Compound	Case	Method	Remark	Result
Ir(111) with 8.8 O/nm² on the terrace	etch step *IrO2 + *O → IrO3(g) (the Ir is an adatom, and takes O from the terrace), 1.02 nm² surface cell	RPBE//r²SCAN+rVV10	not checked against measurements; its electronic state is in doubt	reaction energy (to the adsorbed products, before desorption) -0.37 eV; reaction energy (to the adsorbed product in its lowest form found) -0.69 eV
diffusion of Cl along the (10-11)[1-210] symmetric tilt GB in hcp Ru	-	DFT-PBEsol	the same calculation in r2SCAN missed its lab check	segregation energy from its most stable site in bulk Ru (negative if bound) -0.72 eV
gaseous SnH2(hmds)	name: (bis(trimethylsilyl)amido)dihydridotin	ωB97M-V//ωB97X-D3(BJ)	not checked against measurements	adiabatic electron affinity 2.32 eV
amorphous In-Ga-Zn oxide (In:Ga:Zn = 1:3:6)	Zn atom (bonded to 5 O; 2.43 Å from the defect) at interstitial H (charge +1; as a hydroxyl; nearest metals Zn at 2.3 Å, Zn at 2.4 Å, Zn at 2.5 Å, Ga at 2.8 Å and Zn at 2.8 Å)	DFT-r2SCAN	not checked against measurements; a learned potential made the glass; without the cell's charged background, about 0.2 eV higher per unit of positive charge; with the core hole its sign may differ	initial-state Zn 1s binding-energy shift (relative to its element's mean in the defect-free film) -0.03 eV; initial-state Zn 1s binding-energy shift (relative to the same atom without the defect) 0.37 eV